Computed values

formula, symmetry, system, functional, remark, result
Mo2C (molybdenum carbide), Pbcn, "migration of the Si interstitial, b > c > a", r2SCAN, -, Bader charge of Si (in the lowest state) 0.46 e; magnetic moment of Si (in the lowest state) 0 μB; relaxation volume (in the lowest state) 13.7 Å³; shortest Si-C distance (in the lowest state) 2.02 Å; shortest Si-Mo distance (in the lowest state) 2.29 Å
AlN (aluminum nitride), -, "(Y_Al + Si_Al) complex, charge -1, atom: N with 1 Si at 1.80 Å, 2 Al at 1.84 to 1.85 Å and 1 Y at 2.25 Å, 1.8 Å from the defect", r2SCAN ΔSCF, such values missed their lab check, core-level N 1s binding-energy shift (relative to the perfect crystal) -1.12 eV; initial-state part of the N 1s shift (relative to the perfect crystal) -0.82 eV; final-state (screening) part of the N 1s shift (relative to the perfect crystal) -0.30 eV
wurtzite GaN, P63mc, "As on N's site next to P on N's site, charge 0, C1 symmetry, local vibrational mode: the highest of 3, mainly a stretch of Ga-P, in a phonon gap", r2SCAN, "its lab check passed, but had no case like this", harmonic wavenumber 494 cm-1
P21/c Hf0.5Zr0.5O2, -, "lattice-matched to the polar phase's (011) plane under -1% biaxial strain, own minimum-energy orientation, cation disorder from a single Hf16Zr16O64 SQS", r2SCAN, not checked against measurements, energy relative to the polar Pca21 film -0.8 meV per formula unit
non-crystalline Ga-Zn oxide of metal composition Ga:Zn = 2:1, -, "O atom (bonded to 2 Ga and 2 Zn; 3.35 Å from the defect) at interstitial H (charge +1; as a hydroxyl; nearest metals Ga at 2.3 Å, Ga at 2.5 Å, Ga at 2.5 Å, Ga at 2.7 Å and Zn at 2.8 Å)", r2SCAN, such values missed their lab check; a learned potential made the glass; includes a lasting rearrangement of the glass, quadrupole coupling C_Q of ¹⁷O -3.07 MHz; field-gradient asymmetry η 0.20
a single Fe adatom at a close-packed step of W(110), -, -, RPBE, the same calculation in r2SCAN+rVV10 missed its lab check on barriers, "hopping barrier on the upper terrace 0.514 eV; hopping barrier along the step's foot 0.510 eV; barrier for descending the step by a hop, from its upper edge 0.945 eV; Ehrlich-Schwoebel barrier by a hop (descent saddle less terrace saddle) 0.693 eV; barrier for descending the step by exchange, from its upper edge 1.423 eV; Ehrlich-Schwoebel barrier by exchange (descent saddle less terrace saddle) 1.171 eV"
"amorphous mixed oxide of indium, gallium and zinc in the atomic proportions 2:1:2", -, "O atom (neighbours Ga at 1.88 Å (which has 4 O), In at 2.06 Å (5 O), In at 2.30 Å (6 O); 2.24 Å from the defect) at an O vacancy (charge +2; the missing O was bonded to 2 In and 1 Ga; nearest metals Ga at 2.0 Å, In at 2.2 Å, In at 2.5 Å, Ga at 3.3 Å and Zn at 3.6 Å), broadening width 1 eV, energies corrected to reproduce the experimental peak in ZnO", LAK with a full core hole on r2SCAN geometries, not checked against measurements; a learned potential made the glass; includes a lasting rearrangement of the glass, peak cross-section of the O K-edge absorption (1st of 4 peaks) 0.81 Mb; peak cross-section of the O K-edge absorption (2nd of 4 peaks) 0.72 Mb; peak cross-section of the O K-edge absorption (3rd of 4 peaks) 0.53 Mb; peak cross-section of the O K-edge absorption (4th of 4 peaks) 0.35 Mb
bare rutile-phase TiO2(110) slab, -, "etch step CHF3(g) → CHF2 (on 1 O and 1 Ti) + F (on 1 Ti) (CHF3 breaking its C-F bond), cell area 1.15 nm²", ωB97M-V//r2SCAN+rVV10, not checked against measurements; sensitive to the slab's thickness, adsorption energy before reaction (negative if bound) -0.66 eV; reaction energy (from the separated reactants to the product) -1.89 eV
a-SiO2 with 4.1 surface OH sites per nm², -, "band of the bend of OH bonded to Hf and Si (mixed with the Si-O stretch of O bonded to Hf and Si; the higher in wavenumber of 2 such; one mode per cell) at the reacting site after the step (O)2HfCl2* + H2O → (O)2HfCl(OH)* + HCl (earlier: HfCl4 binds at O-H and loses Cl as HCl, then the grafted group loses Cl as HCl to another O-H), simulation cell of 1.5 nm²", r2SCAN+rVV10, "such values missed their lab check in r2SCAN+rVV10; one small patch, and a learned potential made the glass; the product may have lower forms", harmonic wavenumber 1014 cm-1
"germanium dangling bond with two Si back-bonds and one Ge back-bond near the SiO2/Si0.5Ge0.5(001) interface, Si0.5Ge0.5 relaxed", -, "0.5 Å into the Si0.5Ge0.5 from interface 2, total charge 0, reaction: Ge-H + HF → Ge-F + H2", r2SCAN+rVV10, one path at one site in one model; the products have a lower arrangement; not checked against measurements, energy of the final state relative to the neutral passivated site alone and HF in the gas 0.24 eV
reconstructed bare m-HfO2 (001) doped with S on O sites (0.9 nm⁻²), -, "recoil ejection of HfS from the surface, outward-normal kick to the whole HfS group incl. shared ligands, 5 Hf-O and 2 S-Hf bonds to the surface, Hf 0.88 Å below the highest atom, 1.06 nm² cell, 0 K, one trajectory, 21.61 eV recoil, departing fragment = kicked atoms plus ligands that stayed on them, minus any that broke away", r2SCAN molecular dynamics, -, magnetic moment within the departing fragment's atomic spheres (at 13.28 fs) 0.00 μB; magnetic moment within the departing fragment's atomic spheres (at 24.08 fs) 0.00 μB; magnetic moment within the departing fragment's atomic spheres (at 37.79 fs) 0.00 μB; magnetic moment within the departing fragment's atomic spheres (at 52.39 fs) 0.00 μB; magnetic moment within the departing fragment's atomic spheres (at 68.07 fs) 0.00 μB; magnetic moment within the departing fragment's atomic spheres (at 88.67 fs) 0.00 μB
Al(Me-amd)Cl2 adsorbed on Al/Cu-terminated θ-CuAl2(101), -, "Me-amd: N,N'-dimethylacetamidinate", r2SCAN+rVV10//rev-vdW-DF2, "the same calculation in rev-vdW-DF2 missed its lab check; some starts fell apart, so it may be short-lived", "adsorption energy (negative if bound) -1.80 eV; formation energy (against Al(s), CH4(g), NH3(g), HCl(g) and H2(g)) -0.41 eV"
intermetallic TiAl3, I4/mmm, "Rh diffusion by exchange with a vacancy, from substitutional Rh on the Al sublattice plus an Al vacancy, the most stable pair having Rh on an Ti site", RPBE on r2SCAN geometries, not checked against measurements; activation energies built on it missed their lab check, migration barrier (within the (001) plane) 1.38 eV; upper bound on the migration barrier (in all three dimensions) 1.86 eV; top of the highest hop in which the guest moves (above the lowest guest-vacancy pair) 1.38 eV
"thermal ALD of Ir on Ir(100) from Ir(hfac)(CO)2, then B2H6", -, "doses: 10 Pa for 2 s then 100 Pa for 10 s, with 5 s purges, hfac: hexafluoroacetylacetonate", a mean-field microkinetic model on optB88-vdW//rev-vdW-DF2 (worse than guessing on published processes), "this model missed its lab check; the model has no sink for the precursor's carbon, so any that stays limits growth; saturation is unsure, as dense layers rebuild the surface; no growth of Ir, with solid B favoured; that may be false, as this functional puts deposition too far uphill", net Ir growth per cycle (200 °C) 0.00 atoms/nm²; net Ir growth per cycle (300 °C) 0.00 atoms/nm²; net Ir growth per cycle (400 °C) 0.00 atoms/nm²
the reaction Al(CH3CH(CH2)CH3)2Cl* → Al(CH3CH(CH2)CH3)Cl* + CH3CH(CH2)CH3* on Al-terminated NiAl(100), -, -, harmonic transition-state theory on optB88-vdW//rev-vdW-DF2, the same calculation in rev-vdW-DF2 missed its lab check on barriers, "log10 of the forward rate constant in s⁻¹ (200 °C) 7.4; log10 of the forward rate constant in s⁻¹ (300 °C) 8.3; log10 of the forward rate constant in s⁻¹ (400 °C) 9.0; log10 of the backward rate constant in s⁻¹ (300 °C, per site at unit coverages) 3.9; log10 of the reaction probability per collision from the gas (300 °C) 0.0"
non-crystalline In-Zn oxide of metal composition In:Zn = 5:1, -, "O atom (bonded to 3 In and 1 Zn; 2.79 Å from the defect) at an O vacancy holding two H (charge +2; as one H on metal and a hydroxyl; the missing O was bonded to 3 In; nearest metals In at 2.0 Å, In at 2.3 Å, In at 2.7 Å, Zn at 2.8 Å and In at 3.5 Å)", HSE06 on r2SCAN geometries, such values missed their lab check; a learned potential made the glass, quadrupole coupling C_Q of ¹⁷O 2.97 MHz